DFT results

Calculations on the band of the umbrella of CH3 bonded to Al (one mode per cell) at the reacting site after the step SiMe3* → SiMe2* + Me* (earlier: SiMe3(NMe2) dissociates at its bond to NMe2) on pristine Al(111) (1.1 nm² cell) with rev-vdW-DF2 (remark: not checked against measurements; the product may have lower forms) yield a per-cell infrared absorption intensity for light polarized normal to the surface of 2.4 km/mol.

With GGA-PBEsol, we obtain for the band of the antisymmetric Mo-O stretch of O bonded to In and Mo (2 modes per cell) at the reacting site after the step MoO2Cl2 → MoO2Cl* + Cl* on bare cubic bixbyite In2O3(111) (1.8 nm² cell) (remark: not checked against measurements; other bonds also changed, which the equation doesn't show; the product may have lower forms) a per-cell infrared absorption intensity for light polarized normal to the surface of 0.6 km/mol.

With r2SCAN+rVV10, we obtain for the band of the O-H stretch of hydrogen-bonded OH bonded to three La (one mode per cell) at the reacting site after the step O-H* + MoO2Cl2 → O-MoO2Cl* + HCl on (0001)-oriented hexagonal La2O3 with a hydroxylated surface (OH coverage: 10.0 nm⁻²) (1.2 nm² cell) (remark: not checked against measurements; one of several forms of this termination; the product may have lower forms) a per-cell infrared absorption intensity for light polarized normal to the surface of 17 km/mol.

With rev-vdW-DF2, we obtain for the band of the rock of CH3 bonded to Si (mixed with the antisymmetric Si-C stretch of CH3 bonded to Si; the 2nd highest in wavenumber of 3 such; 2 modes per cell) at the reacting site after the step SiMe3Cl → SiMe3* + Cl* on adsorbate-free monoclinic HfO2(-111) (1.3 nm² cell) (remark: not checked against measurements; the product may have lower forms) a per-cell infrared absorption intensity for light polarized normal to the surface of 0.5 km/mol.